Computed values

amorphous In-Ga-Zn oxide (In:Ga:Zn = 2:2:1), O atom (bonded to 1 In, 1 Ga and 2 Zn; 3.71 Å from the defect) at interstitial H (charge +1; as a hydroxyl; nearest metals Zn at 2.4 Å, Zn at 2.6 Å, In at 2.7 Å, In at 2.7 Å and In at 2.8 Å)
functional: HSE06 on r2SCAN geometries
remark: such values missed their lab check; a learned potential made the glass
quadrupole coupling C_Q of ¹⁷O: -3.26 MHz

amorphous InGaO_x (In/Ga = 3/1), O atom (bonded to 4 In; 2.82 Å from the defect) at interstitial H (charge +1; as a hydroxyl; nearest metals In at 2.5 Å, In at 2.7 Å, In at 2.7 Å, In at 2.9 Å and In at 3.0 Å)
functional: HSE06 on r2SCAN geometries
remark: such values missed their lab check; a learned potential made the glass; includes a lasting rearrangement of the glass
quadrupole coupling C_Q of ¹⁷O: 2.41 MHz

amorphous InZnO_x (In/Zn = 1/1), O atom (bonded to 3 In; 3.32 Å from the defect) at interstitial H (charge +1; as a hydroxyl; nearest metals In at 2.3 Å, Zn at 2.5 Å, In at 2.6 Å, In at 2.6 Å and In at 2.9 Å)
functional: LAK on r2SCAN geometries
remark: such values missed their lab check; a learned potential made the glass
quadrupole coupling C_Q of ¹⁷O: 4.44 MHz

amorphous In-Ga-Zn oxide (In:Ga:Zn = 1:3:2), O atom (bonded to 2 In, 1 Ga and 1 Zn; 2.57 Å from the defect) at interstitial H (charge -1; as a hydroxyl; nearest metals Ga at 2.4 Å, Zn at 2.5 Å, Zn at 2.5 Å, Zn at 2.7 Å and Ga at 2.7 Å)
functional: LAK on r2SCAN geometries
remark: such values missed their lab check; a learned potential made the glass; metals trap two of the electrons, and in HSE06 such forms are almost never as stable as charge +1; includes a lasting rearrangement of the glass
quadrupole coupling C_Q of ¹⁷O: -4.00 MHz

a-InGaZnO (In:Ga:Zn = 1:3:6), O atom (bonded to 2 Ga at 1.76 to 1.80 Å), pristine structure from quench run 1
functional: LAK on r2SCAN geometries
remark: such values missed their lab check; a learned potential made the glass; the sign means little, as η is near 1
quadrupole coupling C_Q of ¹⁷O: -4.76 MHz

low-density amorphous InGaZnO4 (4.75 g/cm³), O atom (bonded to 3 In and 1 Ga; 3.10 Å from the defect) at an O vacancy holding one H (charge +1; as H on metal; the missing O was bonded to 1 In, 1 Ga and 1 Zn; nearest metals In at 2.0 Å, Zn at 2.0 Å, Ga at 3.4 Å, In at 3.6 Å and Zn at 4.1 Å)
functional: HSE06 on r2SCAN geometries
remark: such values missed their lab check; a learned potential made the glass
quadrupole coupling C_Q of ¹⁷O: -3.99 MHz

amorphous GaZnO_x (Ga/Zn = 1/2), O atom (bonded to 1 Ga and 3 Zn; 3.24 Å from the defect) at an O vacancy holding one H (charge -1; as H on metal; the missing O was bonded to 2 Ga and 2 Zn; nearest metals Ga at 1.8 Å, Zn at 2.6 Å, Zn at 2.8 Å, Zn at 3.3 Å and Zn at 3.4 Å)
functional: r2SCAN
remark: such values missed their lab check; a learned potential made the glass; metals trap two of the electrons, and in HSE06 such forms are almost never as stable as charge +1; includes a lasting rearrangement of the glass; the sign means little, as η is near 1
quadrupole coupling C_Q of ¹⁷O: 2.50 MHz
field-gradient asymmetry η: 0.91

a-InGaZnO (In:Ga:Zn = 3:2:1), O atom (bonded to 3 In and 1 Zn; 3.94 Å from the defect) at an O vacancy holding two H (charge +2; as one H on metal and a hydroxyl; the missing O was bonded to 2 In and 1 Zn; nearest metals In at 1.9 Å, Zn at 2.3 Å, In at 2.6 Å, Ga at 2.9 Å and Ga at 3.3 Å)
functional: r2SCAN
remark: such values missed their lab check; a learned potential made the glass
quadrupole coupling C_Q of ¹⁷O: 3.10 MHz
field-gradient asymmetry η: 0.15

amorphous GaZnO_x (Ga/Zn = 1/1), O atom (neighbours Ga at 1.78 Å (which has 4 O), Ga at 1.82 Å (3 O); 3.84 Å from the defect) at an O vacancy holding one H (charge -1; as H on metal; the missing O was bonded to 2 Ga and 2 Zn; nearest metals Zn at 1.9 Å, Ga at 2.1 Å, Ga at 2.1 Å, Zn at 2.2 Å and Zn at 3.2 Å)
functional: HSE06 on r2SCAN geometries
remark: such values missed their lab check; a learned potential made the glass; metals trap two of the electrons, and in HSE06 such forms are almost never as stable as charge +1
quadrupole coupling C_Q of ¹⁷O: 4.81 MHz
field-gradient asymmetry η: 0.56

amorphous GaZnO_x (Ga/Zn = 5/1), O atom (bonded to 3 Ga; 3.90 Å from the defect) at an O vacancy (charge +2; the missing O was bonded to 4 Ga; nearest metals Ga at 1.9 Å, Ga at 2.1 Å, Ga at 2.2 Å, Ga at 2.4 Å and Ga at 3.6 Å)
functional: r2SCAN
remark: such values missed their lab check; a learned potential made the glass
quadrupole coupling C_Q of ¹⁷O: 5.85 MHz
field-gradient asymmetry η: 0.76

a-InGaZnO (In:Ga:Zn = 2:1:3), O atom (bonded to 3 In and 1 Ga at 1.85 to 2.39 Å), pristine structure from quench run 1
functional: r2SCAN with semicore states
remark: such values missed their lab check; a learned potential made the glass
quadrupole coupling C_Q of ¹⁷O: -3.20 MHz

a-InGaZnO (In:Ga:Zn = 3:1:2), O atom (bonded to 2 In, 1 Ga and 1 Zn; to 2 In and 1 Ga without the defect; 2.41 Å from the defect) at an O vacancy holding one H (charge -1; as H on metal; the missing O was bonded to 2 In, 1 Ga and 1 Zn; nearest metals Ga at 1.9 Å, Zn at 1.9 Å, In at 2.1 Å, In at 2.3 Å and In at 3.7 Å)
functional: r2SCAN
remark: such values missed their lab check; a learned potential made the glass; metals trap two of the electrons, and in HSE06 such forms are almost never as stable as charge +1
quadrupole coupling C_Q of ¹⁷O: 3.89 MHz
field-gradient asymmetry η: 0.60

amorphous In-Ga-Zn oxide (In:Ga:Zn = 1:4:1), O atom (bonded to 2 Ga and 1 Zn; 3.27 Å from the defect) at interstitial H (charge -1; as a hydroxyl; nearest metals Ga at 2.4 Å, In at 2.4 Å, Ga at 2.6 Å, Ga at 2.7 Å and Ga at 3.3 Å)
functional: LAK on r2SCAN geometries
remark: such values missed their lab check; a learned potential made the glass; metals trap two of the electrons, and in HSE06 such forms are almost never as stable as charge +1; includes a lasting rearrangement of the glass
quadrupole coupling C_Q of ¹⁷O: 5.91 MHz

amorphous GaZnO_x (Ga/Zn = 2/1), O atom (bonded to 2 Ga and 1 Zn; 3.92 Å from the defect) at interstitial H (charge +1; as a hydroxyl; nearest metals Ga at 2.4 Å, Zn at 2.5 Å, Ga at 2.7 Å, Ga at 2.8 Å and Zn at 2.8 Å)
functional: r2SCAN
remark: such values missed their lab check; a learned potential made the glass
quadrupole coupling C_Q of ¹⁷O: 3.74 MHz
field-gradient asymmetry η: 0.49

amorphous In-Zn oxide (In:Zn = 1:3), O atom (bonded to 3 In and 1 Zn; 3.05 Å from the defect) at an O vacancy holding two H (charge +2; as one H on metal and a hydroxyl; the missing O was bonded to 1 In and 3 Zn; nearest metals Zn at 2.0 Å, Zn at 2.3 Å, Zn at 2.4 Å, In at 2.4 Å and Zn at 3.2 Å)
functional: LAK on r2SCAN geometries
remark: such values missed their lab check; a learned potential made the glass
quadrupole coupling C_Q of ¹⁷O: 2.64 MHz

amorphous InGaO_x (In/Ga = 1/1), O atom (bonded to 2 In and 1 Ga; 3.88 Å from the defect) at interstitial H (charge -1; as a hydroxyl; nearest metals Ga at 2.3 Å, In at 2.5 Å, In at 2.8 Å, In at 3.1 Å and In at 3.4 Å)
functional: r2SCAN
remark: such values missed their lab check; a learned potential made the glass; metals trap two of the electrons, and in HSE06 such forms are almost never as stable as charge +1; includes a lasting rearrangement of the glass
quadrupole coupling C_Q of ¹⁷O: 4.53 MHz
field-gradient asymmetry η: 0.71

a-InGaZnO (In:Ga:Zn = 1:1:4), O atom (of a hydroxyl; neighbours Zn at 2.20 Å (which has 6 O), In at 2.22 Å (5 O), Zn at 2.30 Å (4 O), In at 2.53 Å (5 O); H at 0.984 Å; 0.98 Å from the defect) at interstitial H (charge -1; as a hydroxyl; nearest metals Zn at 2.2 Å, Zn at 2.7 Å, In at 2.7 Å, Zn at 2.7 Å and Zn at 2.8 Å)
functional: r2SCAN
remark: such values missed their lab check; a learned potential made the glass; it may ionize in a larger cell; metals trap two of the electrons, and in HSE06 such forms are almost never as stable as charge +1
quadrupole coupling C_Q of ¹⁷O: -4.58 MHz
field-gradient asymmetry η: 0.41

a-InGaZnO (In:Ga:Zn = 4:2:3), O atom (bonded to 1 In, 2 Ga and 1 Zn; to 2 In, 2 Ga and 1 Zn without the defect; 2.80 Å from the defect) at an O vacancy holding one H (charge -1; as H on metal; the missing O was bonded to 2 In and 1 Ga; nearest metals Ga at 1.7 Å, In at 2.1 Å, Zn at 2.7 Å, In at 3.4 Å and Zn at 3.5 Å)
functional: LAK on r2SCAN geometries
remark: such values missed their lab check; a learned potential made the glass; it may ionize in a larger cell; metals trap two of the electrons, and in HSE06 such forms are almost never as stable as charge +1; includes a lasting rearrangement of the glass
quadrupole coupling C_Q of ¹⁷O: -3.64 MHz

a-InGaZnO (In:Ga:Zn = 5:1:3), O atom (bonded to 3 In and 1 Zn; 3.06 Å from the defect) at interstitial H (charge +1; as a hydroxyl; nearest metals Zn at 2.4 Å, In at 2.7 Å, Ga at 2.8 Å, In at 2.8 Å and Zn at 3.0 Å)
functional: LAK on r2SCAN geometries
remark: such values missed their lab check; a learned potential made the glass
quadrupole coupling C_Q of ¹⁷O: -2.24 MHz

a-InGaZnO (In:Ga:Zn = 5:1:6), O atom (bonded to 3 In and 1 Zn at 2.04 to 2.25 Å), pristine structure from quench run 2
functional: r2SCAN
remark: such values missed their lab check; a learned potential made the glass
quadrupole coupling C_Q of ¹⁷O: -2.25 MHz
field-gradient asymmetry η: 0.27

amorphous form of Ga2O3, O atom (bonded to 3 Ga at 1.85 to 1.92 Å) (the higher in coupling of 2 such), pristine structure from quench run 2
functional: LAK on r2SCAN geometries
remark: such values missed their lab check; a learned potential made the glass
quadrupole coupling C_Q of ¹⁷O: 6.68 MHz

amorphous InGaO_x (In/Ga = 1/5), O atom (bonded to 4 Ga at 1.87 to 2.15 Å), pristine structure from quench run 1
functional: LAK on r2SCAN geometries
remark: such values missed their lab check; a learned potential made the glass
quadrupole coupling C_Q of ¹⁷O: 3.48 MHz

amorphous In-Ga-Zn oxide (In:Ga:Zn = 1:2:1), O atom (bonded to 1 In and 2 Ga; 3.41 Å from the defect) at interstitial H (charge +1; as a hydroxyl; nearest metals Ga at 2.4 Å, In at 2.6 Å, In at 2.7 Å, In at 2.9 Å and In at 3.0 Å)
functional: HSE06 on r2SCAN geometries
remark: such values missed their lab check; a learned potential made the glass; the sign means little, as η is near 1
quadrupole coupling C_Q of ¹⁷O: 3.22 MHz

a-InGaZnO (In:Ga:Zn = 1:1:2), O atom (bonded to 1 In, 1 Ga and 1 Zn at 1.83 to 2.13 Å), pristine structure from quench run 5
functional: r2SCAN
remark: such values missed their lab check; a learned potential made the glass
quadrupole coupling C_Q of ¹⁷O: 5.37 MHz
field-gradient asymmetry η: 0.33